DFT results

When a N-on-O substitution adjacent to an As-on-Si substitution in low quartz (SiO$_{2}$) (charge -1, spin 1/2, about C1 symmetry, nucleus: O with 2 Si at 1.60 to 1.61 Å, 4.4 Å from the atom with the most spin) is calculated with HSE06 hybrid DFT (remark: this charge is never the stable one), the principal component of A(¹⁷O) with the smallest absolute value is -7.67 MHz, the ¹⁷O principal hyperfine coupling constant (middle by magnitude) is -7.83 MHz, the oxygen-17 hyperfine interaction tensor eigenvalue farthest from zero is -10.6 MHz and the core-polarization contribution to the ¹⁷O isotropic hyperfine coupling constant is 0.50 MHz. When an As-on-Al substitution in α-Al$_{2}$O$_{3}$ in R$\bar{3}$c (charge -1, spin 1/2, about C3 symmetry, nucleus: O with 3 Al at 1.79 to 1.89 Å, 2.59 Å from the atom with the most spin, mean of 3 alike) is calculated with HSE06 hybrid DFT, the principal component of A(¹⁷O) with the smallest absolute value is -23.0 MHz, the ¹⁷O principal hyperfine coupling constant (middle by magnitude) is -23.1 MHz, the oxygen-17 hyperfine interaction tensor eigenvalue farthest from zero is -40.7 MHz and the core-polarization contribution to the ¹⁷O isotropic hyperfine coupling constant is 4.29 MHz. When an As-on-O substitution in baddeleyite-type HfO$_{2}$ (charge 0, spin 1/2, on the O site with 3 Hf at a mean 2.08 Å, about C1 symmetry, nucleus: O with 3 Hf at 2.06 to 2.14 Å, 3.14 Å from the atom with the most spin) is calculated with HSE06 hybrid DFT (remark: this charge is never the stable one), the principal component of A(¹⁷O) with the smallest absolute value is -6.81 MHz, the ¹⁷O principal hyperfine coupling constant (middle by magnitude) is -7.01 MHz, the oxygen-17 hyperfine interaction tensor eigenvalue farthest from zero is -16.9 MHz and the core-polarization contribution to the ¹⁷O isotropic hyperfine coupling constant is 2.53 MHz. We ran HSE06 hybrid DFT on a Zn monovacancy in InGaZnO$_{4}$ in P2/m (Ga and Zn ordered in rows, charge +1, spin 1/2, about C1 symmetry, nucleus: O with 2 Ga at 1.82 to 1.99 Å and 1 Zn at 1.92 Å, 2.93 Å from the atom with the most spin) (remark: the state is in doubt) and found that its principal component of A(¹⁷O) with the smallest absolute value is -0.59 MHz, its ¹⁷O principal hyperfine coupling constant (middle by magnitude) is -0.72 MHz, its oxygen-17 hyperfine interaction tensor eigenvalue farthest from zero is -7.70 MHz and its core-polarization contribution to the ¹⁷O isotropic hyperfine coupling constant is 1.76 MHz.